Computed values

Compound, System, Theory, Hafnium–carbon distance (centre to ligand) [Å], Hafnium–oxygen distance (centre to ligand) [Å], Minimum C-Hf-O angle [deg], Widest C–Hf–O angle [deg], Minimum bond angle θ(O–Hf–O) [deg], Maximum O–Hf–O valence angle [deg]
gaseous HfPh(OMe)3, name: trimethoxo(phenyl)hafnium, ωB97X-D3(BJ), 2.240, 1.926, 105, 106, 112, 113